fluorinated (-111) surface of monoclinic HfO2 with 18.3 fluorine atoms per square nanometer, one impact of a neutral 25 eV Cl atom, incident along the normal, aimed at a point 0.1 Å from the highest Hf atom, on a line that passes 0.54 Å from F 1.8 Å above the top and 0.10 Å from Hf at the top, slab at 0 K
functional: r²SCAN molecular dynamics
remark: not checked against measurements; one trajectory, not a mean
relaxed depth of the Cl that stays (below the host's highest atom, negative above it): -2.0 Å
number of the slab's bonds left broken (between the atoms that remain, after relaxing): 2
number of new bonds in the slab (between the atoms that remain, after relaxing): 2